H atom transfer from adsorbed CH3CH2CH to the Si-terminated (112) surface of tetragonal MoSi2, leaving CH3CH2C* was studied in r²SCAN+rVV10//rev-vdW-DF2 (remark: not checked against measurements), where its reaction energy for separately adsorbed reactants and products equals -0.37 eV.
scission of SiF2I* into SiFI* and F* on Si-terminated MnP-type RhSi(011) (cell axes ordered b < a < c) was studied in r²SCAN+rVV10//rev-vdW-DF2 (remark: not checked against measurements), where its reaction energy for separately adsorbed reactants and products equals -0.38 eV.
Within RPBE//rev-vdW-DF2, acetylacetone dissociation (Hacac* → acac* + H*) on Mo(110) (Hacac: acetylacetone (enol), acac: acetylacetonate) (remark: not checked against measurements) is found to have a reaction energy for separately adsorbed reactants and products of -1.26 eV.
the reaction TiBr4* + Si* → TiBr3* + SiBr* on Si-terminated C54-TiSi2(111) was studied in rev-vdW-DF2 (remark: this method puts whole depositions too far uphill; the surface itself rearranges), where its reaction energy for separately adsorbed reactants and products equals -0.18 eV.
the reaction Al(N(CH3)2)2Cl* → Al(N(CH3)2)2* + Cl* on Al/Ir-terminated IrAl(110) was studied in r²SCAN+rVV10//rev-vdW-DF2 (remark: this method puts whole depositions too far uphill), where its reaction energy for separately adsorbed reactants and products equals 0.20 eV.
The reaction O-H* + O-HfCl3* → (O)2HfCl2* + HCl (later ligand exchange; following O-H* + HfCl4 → O-HfCl3* + HCl; the grafted Hf is bonded to one O and one OH of the surface) on amorphous InGaZnO4 surface with an OH density of 6.9 nm⁻² (surface cell area 1.16 nm²) was studied in rev-vdW-DF2//r²SCAN+rVV10 (remark: not checked against measurements; one patch of a glass that a learned potential made), where its energy change of reaction, final state = separated products equals 1.39 eV and its energy change of reaction to the separated products at the most favorable site identified equals 1.25 eV.
F ligand loss on Al/Co-terminated CoAl(110) (Al(N(CH3)2)F2* → Al(N(CH3)2)F* + F*) was studied in rev-vdW-DF2 (remark: this method puts whole depositions too far uphill), where its reaction energy for separately adsorbed reactants and products equals 0.64 eV.
Within optB88-vdW//rev-vdW-DF2, Ta(NH)I2* → TaNI2* + H* on the N-terminated ε-TaN(10-11) surface (remark: this method puts whole depositions too far uphill) is found to have a reaction energy for separately adsorbed reactants and products of -0.67 eV.